VW2Mn5B2 (P4/mbm, tetragonal) was studied in r²SCAN, where its density of states at the Fermi level with spin-orbit coupling equals 0.49 per eV per atom and its E_coh (SOC) equals 4.99 eV atom⁻¹.
Within r²SCAN, Li2BiPuS4 (P2/m, monoclinic) is found to have a shortest Li–S bond length of 2.74 angstrom, a shortest Pu–S bond length of 2.80 angstrom and a shortest Bi–S bond length of 2.82 angstrom.
Y3AlO6 (Cmc2_1, orthorhombic) was studied in r²SCAN, where its mean Bader atomic volume of yttrium equals 12.4 Å^3, its mean Bader atomic volume of aluminum equals 3.6 Å^3 and its mean Bader atomic volume of oxygen equals 14.9 Å^3.
Within r²SCAN, Hf6MnIr5 (Immm, orthorhombic) is found to have a V/N of 17.2 A^3/atom.
Within HSE06, Na3Ca2NbS6 (C2/m, monoclinic) is found to have a calculated bandgap of 1.93 eV.
Within r²SCAN, Ba2Ir3 (Cmce, orthorhombic) is found to have a 400–700 nm absorption cross section per volume of a sphere in water in the small-particle limit of 13 μm²/μm³ and a 700–1350 nm absorption cross section per volume of a sphere in water in the small-particle limit of 3.9 μm²/μm³.
Cu12Ga3Al (P4/mmm, tetragonal) was studied in r²SCAN, where its ⟨q_Bader⟩(Cu) equals -0.19 e, its ⟨q_Bader⟩(Ga) equals 0.24 e and its ⟨q_Bader⟩(Al) equals 1.62 e.
Within r²SCAN, GdCuAl (P-62m, hexagonal) is found to have an electronic DOS at the Fermi energy of 0.51 per eV per atom.
Na2NiH6 (Fm-3m) was studied in r²SCAN, where its shortest Ni–H bond length equals 1.49 angstrom and its shortest Na–H bond length equals 2.50 angstrom.
Within r2SCAN+rVV10, Au2BiSb (R-3m, rhombohedral) is found to have a bismuth electric field gradient (V_zz) of 0.34 ×10²¹ V/m², a Bi-site field-gradient asymmetry parameter of 0.00, a magnitude of the Bi quadrupole coupling constant of 3.47 MHz, a highest NQR transition frequency for Bi of 0.578 MHz, an antimony electric field gradient (V_zz) of 1.11 ×10²¹ V/m² and a Sb-site field-gradient asymmetry parameter of 0.00.
Na2PuSn3Se6 (C2/m, monoclinic) was studied in r2SCAN+rVV10, where its distance to the convex hull equals 46 meV atom⁻¹, its atomization energy per atom equals 3.69 eV atom⁻¹, its D_calc equals 5.87 g/cm³ and its formation energy with SOC equals -0.973 eV atom⁻¹.
LaMg3Ni (P21/m) was studied in r²SCAN, where its width of the photon-energy range with hyperbolic dispersion equals 0.00 eV and its mean imaginary dielectric constant ε₂ due to interband transitions at wavelengths of 800 to 2500 nm equals 52.
Within r²SCAN, HfTi2PtN (P4/mmm, tetragonal) is found to have a bare intraband plasma frequency ħω_p of 3.45 eV, a lowest principal unscreened plasma frequency of 3.28 eV, a ħω of the lowest plasmon of 11.07 eV, a solar absorptivity of the opaque material of 47 %, a visible light transmission (VLT) through a 10 nm film of 26 % and a width of the photon-energy range with hyperbolic dispersion of 0.00 eV.
Within r²SCAN, ScPt6Cu5 (P2/m, monoclinic) is found to have a shortest Pt–Cu bond length of 2.62 angstrom and a shortest Sc–Pt bond length of 2.70 angstrom.
LaRu2As2 (P4/nmm, tetragonal) was studied in r²SCAN, where its shortest Ru–As bond length equals 2.46 angstrom and its shortest La–As bond length equals 3.21 angstrom.
Within HSE06, Cr2PaMoO8 (C2, monoclinic) is found to have a calculated smallest direct gap of 1.91 eV.
K3Sr2UTe6 (C2/m, monoclinic) was studied in r2SCAN+rVV10, where its mean Bader atomic volume of potassium equals 22.8 Å^3, its mean Bader atomic volume of strontium equals 20.6 Å^3, its mean Bader atomic volume of uranium equals 22.2 Å^3 and its mean Bader atomic volume of tellurium equals 53.6 Å^3.
Within r²SCAN, Nb12IrSn3 (Pmmm, orthorhombic) is found to have a real permittivity ε′ at 633 nm of -6.9 and a dielectric loss factor ε″ at 633 nm wavelength of 32.
Within r2SCAN+rVV10, Ba2AuP (Fm-3m, cubic) is found to have a conduction-band density-of-states effective mass of 0.84 m₀, an effective conduction band density of states (300 K) of 1.9e+19 cm⁻³, a splitting between the lowest and second-lowest conduction bands of 0.81 eV, a hole effective mass m_p* of 0.37 m₀, a density-of-states mass m_d* for holes of 1.8 m₀ and a N_v at 300 K of 5.9e+19 cm⁻³.
Within HSE06, KCoB4O6F3 (P2_1/c, monoclinic) is found to have a calculated bandgap of 5.09 eV.
NiAlSi (Pnma, orthorhombic) was studied in r²SCAN, where its 400–700 nm absorption cross section per volume of a sphere in water in the small-particle limit equals 17 μm²/μm³ and its 700–1350 nm absorption cross section per volume of a sphere in water in the small-particle limit equals 7.6 μm²/μm³.
SrSiS3 (C2/m) was studied in r²SCAN, where its shortest Si–S bond length equals 2.07 angstrom and its shortest Sr–S bond length equals 3.10 angstrom.
Within r2SCAN+U, RbK2GdCr2O8 (C2, monoclinic) is found to have a magnetization M of 0.64 μB/atom.
Within r²SCAN, NiSn2Te2F2 (P-4m2, tetragonal) is found to have a width of the photon-energy range with hyperbolic dispersion of 0.98 eV and a mean imaginary dielectric constant ε₂ due to interband transitions at wavelengths of 800 to 2500 nm of 4.5.